At the rev-vdW-DF2 level, CH₃N(CH)CH₂CN(CH₃)CH₃ on Ni(111) shows a closest C(ads)–Ni(surf) contact of 1.85 Å, a closest N(ads)–Ni(surf) contact of 2.01 Å, a longest intra-adsorbate C-N bond length of 1.48 Å and a C-C bond length of the adsorbed species of 1.53 Å.

According to rev-vdW-DF2, CH₃C(CH₂)NH₂ adsorbed on δ-Ni₂Si(100) (b < a < c setting) with Ni termination has a closest C(ads)–Ni(surf) contact of 2.03 Å, a closest N(ads)–Ni(surf) contact of 2.04 Å, a largest C-C bond length inside the adsorbate of 1.50 Å and a r(C–N) within the adsorbate of 1.46 Å.